Calculated properties

| compound | space group | functional | result | expt. |
|---|---|---|---|---|
| Ca5PtAg4 | P4/mmm | r²SCAN | interband ε2 (0.5 eV) 13; interband ε2 (0.75 eV) 5.5; interband ε2 (1 eV) 6.2; interband ε2 (1.25 eV) 11; interband ε2 (1.5 eV) 16; interband ε2 (2 eV) 8.3 | - |
| MoCl2 | Cmce | HSE06 | computed band gap 3.58 eV | - |
| RhIr4Ga5 | P4/mmm, tetragonal | r²SCAN | elastic constant (C11) 343 GPa; elastic constant (C12) 187 GPa; elastic constant (C13) 195 GPa; elastic constant (C33) 318 GPa; elastic constant (C44) 74.1 GPa; elastic constant (C66) 74.7 GPa | - |
| LaHo3S6 | P2_1/m, monoclinic | r²SCAN | electron mass (along b) 0.44 m_e; electron mass (at 18° from the normal to the ab plane) 0.86 m_e; electron mass (at 18° from a) 1.4 m_e | - |
| YRhAl2 | Cmcm, orthorhombic | r²SCAN | resistivity times mean free path along worst axis 16.8 ×10⁻¹⁶ Ω m² | - |
| Y3Mg3Au2Zn | P-62m, hexagonal | r²SCAN | permittivity at 633 nm (ε1) -11; permittivity at 633 nm (ε2) 19 | - |
| Mg3Ru | Pmmn | r²SCAN | electrons per atom (filled shells, Ru 4d) 8.2; band centre from the Fermi level (filled shells, Ru 4d) -1.45 eV | - |
| La3Ir7Ge2 | R-3m | r²SCAN | shear modulus 76.9 GPa; Young's modulus 203 GPa; Poisson ratio 0.32; density 14.3 g/cm³; hydrostatic bulk modulus 186 GPa; universal anisotropy index 0.29 | - |
| AgFeS2 | I-42d | r²SCAN | shear modulus 16.2 GPa; Young's modulus 44.9 GPa; Poisson ratio 0.39; density 4.55 g/cm³; hydrostatic bulk modulus 66.0 GPa; universal anisotropy index 0.40 | density 4.53 g/cm³ (chalcopyrite) |
| Mg2Co5SnB2 | P4/mbm | r²SCAN | net magnetic moment 0.01 μB per atom | - |
| PdIr2S4 | Pnma, orthorhombic | r²SCAN | nearest neighbours (Pd–S) 2.22 Å; nearest neighbours (Ir–S) 2.32 Å | - |
| LaAg3Ga2 | Cmmm, orthorhombic | r²SCAN | plasma frequency 5.22 eV; rms Fermi velocity 7.31 ×10⁵ m/s; resistivity times mean free path 13.9 ×10⁻¹⁶ Ω m²; lowest plasma frequency 4.63 eV; highest plasma frequency 5.79 eV; resistivity times mean free path along best axis 11.4 ×10⁻¹⁶ Ω m² | - |